Computed values

S at the [1-100](11-22) STGB in hcp Ru (tilt axis [1-100], boundary plane (11-22)), 1 solute atom per 0.95 nm² by r2SCAN meta-GGA (remark: this method missed its lab check) → segregation energy at the most stable site, relative to a substitutional site in bulk Ru (negative = favorable segregation) -0.89 eV